DFT results

a-In-Zn-O (cation ratio In:Zn = 5:1), In atom (bonded to 6 O at 2.06 to 2.61 Å), defect-free quenched configuration #5 | r2SCAN with semicore states (remark: such values missed their lab check, which had only other elements; a learned potential made the glass) | ¹¹⁵In NQCC (C_Q) 360 MHz
amorphous InGaZnO4 with a low mass density of 5.24 g cm⁻³, In atom (with a share of the trapped electrons; neighbours O at 2.11, 2.21, 2.27 and 2.59 Å; H at 2.08 Å; nearest metal In at 2.84 Å; 1.55 Å from the defect) at an O vacancy holding one H (charge -1; as H on metal; the missing O was bonded to 2 In and 1 Zn; nearest metals In at 1.5 Å, In at 1.8 Å, Zn at 2.1 Å, Ga at 3.3 Å and Zn at 3.5 Å) | r2SCAN (remark: such values missed their lab check, which had only other elements; a learned potential made the glass; it may ionize in a larger cell; metals trap two of the electrons, and in HSE06 such forms are almost never as stable as charge +1) | ¹¹⁵In NQCC (C_Q) 204 MHz | quadrupolar asymmetry parameter ηQ 0.16
a-In-Zn-O (cation ratio In:Zn = 2:1), In atom (bonded to 5 O; 3.92 Å from the defect) at an O vacancy (charge 0; the missing O was bonded to 4 In; nearest metals In at 2.0 Å, In at 2.0 Å, In at 2.5 Å, In at 2.6 Å and In at 3.3 Å) | r2SCAN (remark: such values missed their lab check, which had only other elements; a learned potential made the glass; it may ionize in a larger cell; includes a lasting rearrangement of the glass) | ¹¹⁵In NQCC (C_Q) -230 MHz | quadrupolar asymmetry parameter ηQ 0.28
amorphous mixed oxide of indium, gallium and zinc in the atomic proportions 3:2:1, In atom (bonded to 5 O; 2.56 Å from the defect) at an O vacancy (charge 0; the missing O was bonded to 2 In, 1 Ga and 1 Zn; nearest metals Ga at 1.5 Å, In at 2.1 Å, In at 2.6 Å, Zn at 2.9 Å and Zn at 3.0 Å) | r2SCAN (remark: such values missed their lab check, which had only other elements; a learned potential made the glass; the sign means little, as η is near 1) | ¹¹⁵In NQCC (C_Q) -327 MHz | quadrupolar asymmetry parameter ηQ 0.91